Crystal, Case, Theory, Remark, Result
non-crystalline SiO2 with 4.1 surface OH groups per square nanometer, "reaction [CH3O3S]* + Ru(EtCp)2 → EtCp* + [CH3O3S]Ru(EtCp) (Ru(EtCp)2 = bis(ethylcyclopentadienyl)ruthenium) at a full inhibitor layer of methanesulfonic acid (bound by MeSO3H + OH* → CH3SO3* + H2O; 3.4 per nm²), cell footprint 1.45 nm², gas pressure set to 10 Pa", transition-state theory on ωB97M-V//r²SCAN+rVV10, "not checked against measurements; from a constrained structure, not a true saddle; one patch of a glass that a learned potential made; the constraint may raise the top; the slab has a lower form; with estimated vibrations", "log10 of the net rate per site in s⁻¹ at 150 °C, for this reaction in the absence of competing ones -39.0; log10 of the net rate per site in s⁻¹ at 250 °C, for this reaction in the absence of competing ones -32.2; log10 of the net rate per site in s⁻¹ at 350 °C, for this reaction in the absence of competing ones -27.6"
(0001) surface of β-Si3N4 with 6.0 OH and 6.0 NH groups per square nanometre, "reaction O-[C3H9Si]* + Hf(NMe2)4 → O-Hf(NMe2)3* + [C3H9Si]NMe2 (Hf(NMe2)4 = tetrakis(dimethylamido)hafnium) at a full inhibitor layer of (dimethylamino)trimethylsilane (bound by SiMe3(NMe2) + H* → SiC3H9* + C2H7N; 2.0 per nm²), cell footprint 1.50 nm², gas pressure set to 10 Pa", transition-state theory on HSE06-D3(BJ)//r²SCAN+rVV10, "not checked against measurements; from a constrained structure, not a true saddle; the slab has a lower form; with estimated vibrations", "log10 of the net rate per site in s⁻¹ at 150 °C, for this reaction in the absence of competing ones -26.8; log10 of the net rate per site in s⁻¹ at 250 °C, for this reaction in the absence of competing ones -22.2; log10 of the net rate per site in s⁻¹ at 350 °C, for this reaction in the absence of competing ones -19.1"
non-crystalline Al2O3 with 7.2 surface OH groups per square nanometer, "reaction O-H* + HfCpCl3 → O-Hf(C5H5)Cl2* + HCl (HfCpCl3 = trichloro(cyclopentadienyl)hafnium), cell footprint 1.11 nm², gas pressure set to 10 Pa", transition-state theory on HSE06-D3(BJ)//r²SCAN+rVV10, r2SCAN+rVV10 missed its lab check on sticking probabilities; a higher saddle may lie on the way; a lower path may exist; includes a surface proton's move; one patch of a glass that a learned potential made; other bonds change too; the slab has a lower form; with estimated vibrations, "log10 of the net rate per site in s⁻¹ at 150 °C, for this reaction in the absence of competing ones 2.7; log10 of the net rate per site in s⁻¹ at 250 °C, for this reaction in the absence of competing ones 4.0; log10 of the net rate per site in s⁻¹ at 350 °C, for this reaction in the absence of competing ones 4.0; log10 of the net rate per site in s⁻¹ at 450 °C, for this reaction in the absence of competing ones 4.0"